Computed values

crystal & symmetry & system & method & computed electronic band gap [eV] & experiment \\
\hline
Al5InN6 & P-3m1 & +3.6% shear strain between [1-100] and [0001] & LDA & 2.78 & - \\
rock-salt lead selenide & - & +3% [110] uniaxial strain, lateral dimensions fixed & rev-vdW-DF2 & 0.29 & unstrained PbSe (Fm-3m): band gap 0.27 eV (approximate) \\